| crystal | space group | functional | remark | calculated E_gap [eV] | lab value |
|---|---|---|---|---|---|
| Cs2WS4 | Pm | HSE06 hybrid DFT | - | 3.07 | - |
| GaCuI₂ | I4/mcm, #140 | HSE06 hybrid DFT | - | 1.11 | - |
| ordered PdSe₀.₅S₁.₅ | P2₁, #4 | HSE06 hybrid DFT | - | 0.84 | - |
| Na6Si2O6(O2) | P1 | HSE06 hybrid DFT | - | 4.48 | - |
| Fe₂K₃S₄ | P2₁/m, #11 | r2SCAN meta-GGA | - | 1.48 | - |
| Pr5Ru2O12 | C2/m | r2SCAN meta-GGA | 4f levels left out | 1.22 | - |
| LiClO₄·H₂O | P1, #1 | HSE06 hybrid DFT | - | 7.96 | - |
| PI₃·H₂O | Cm, #8 | optB86b-vdW | - | 1.96 | - |
| Na9Sm6NbO16 | P2/m | HSE06 hybrid DFT | 4f levels left out | 5.33 | - |
| Ru₅ReZr₂B | I4mm, #107 | r2SCAN meta-GGA | - | 0.00 | - |
| Ru₂VTa | Fm-3m, #225 | r2SCAN meta-GGA | - | 0.00 | - |
| VTl₃O₄ | P2₁3, #198 | HSE06 hybrid DFT | - | 3.58 | - |
| CdGeAsP | I2₁2₁2₁, #24 | HSE06 hybrid DFT | - | 1.06 | - |
| Li3Bi | P3m1 | r2SCAN meta-GGA | - | 0.48 | Li3Bi (Fm-3m): band gap 0.7 eV (thermal gap) |
| Bi₂RbIF₆ | P-3m1, #164 | DD-r2SCANH with spin-orbit coupling | - | 3.47 | - |
| AgNa₂I₄ | P-1, #2 | r2SCAN meta-GGA | - | 1.53 | - |
| Ir3Ge7-type Mo₃Sb₇ | - | r2SCAN meta-GGA | - | 0.00 | - |
| CsAg2As | I41/amd | r2SCAN+rVV10 | - | 0.83 | - |
| Li2SrBeF6 | F222 | HSE06 hybrid DFT | - | 9.25 | - |
| PbLiBO₃ | P-1, #2 | r2SCAN meta-GGA | - | 3.48 | - |
| Tl2AgSbSe4 | C2/c | HSE06 hybrid DFT | - | 0.00 | - |
| In₂MgS₄ | R-3m, #166 | HSE06 hybrid DFT | - | 2.06 | - |
| ZrI₂ | P2₁/m, #11 | HSE06 hybrid DFT | - | 0.80 | ZrI2 (α (β-MoTe2 type), P21/m): band gap 0.1 eV (approximate, electrical) |
| NaFeO(SO4) | C2/c | r2SCAN meta-GGA | - | 1.14 | - |
| NiK₂As₂ | Cmcm, #63 | HSE06 hybrid DFT | - | 1.41 | - |
| PdLi₂O₂ | Immm, #71 | r2SCANh | - | 2.69 | - |
| BaRhO3 | Pm-3m | DFT (PBEsol) | - | 0.00 | - |
| InLiK | I-42m, #121 | HSE06 hybrid DFT | - | 0.44 | - |
| Na₂S₄O₆·2H₂O | C2, #5 | an optimally tuned hybrid | - | 6.53 | - |
| BaS₂O₇ | P1, #1 | an optimally tuned hybrid with spin-orbit coupling | - | 10.07 | - |
| TlAtF6 | R-3 | G0W0 with spin-orbit coupling | - | 5.54 | - |
| K2PdTe2 | Immm | HSE06 hybrid DFT | - | 0.92 | - |